Simulation summary

SrCaFe2As2F2 (#99) by r2SCAN meta-GGA => mean Bader basin volume (Sr) 16.9 Å³, mean Bader basin volume (Ca) 12.7 Å³, mean Bader basin volume (Fe) 13.3 Å³, mean Bader basin volume (As) 27.8 Å³, mean Bader basin volume (F) 13.7 Å³
sodium zirconium tin selenide (Na2ZrSnSe4) (#10) by r2SCAN+rVV10 => interband ε2 (3 eV) 7.0, interband ε2 (5 eV) 10
Sn2P2S6 (C2/m) by r2SCAN+rVV10 => field gradient Vzz (Sn) 6.44 ×10²¹ V/m², field gradient's asymmetry (Sn) 0.81, field gradient Vzz (P) 2.12 ×10²¹ V/m², field gradient's asymmetry (P) 0.18
Ti4PN2S (#187) by r2SCAN meta-GGA => reflectance (450 nm) 53 %, reflectance (550 nm) 52 %, reflectance (633 nm) 57 %, reflectance (650 nm) 58 %